Calculated properties

Q: What does r²SCAN give for K2S5 in No. 19?
A: The r2SCAN electronic dielectric constant is 4.21.

Task: estimate the r²SCAN result for ordered Mg0.5Cd0.5Se in No. 115.
Answer: r2SCAN electronic dielectric constant 5.18

Task: estimate the r²SCAN result for CaCd2Se3 in Cc.
Answer: r2SCAN electronic dielectric constant 5.22

Q: What does r²SCAN give for MgSe3Zn2 in No. 44?
A: The r2SCAN electronic dielectric constant is 5.56.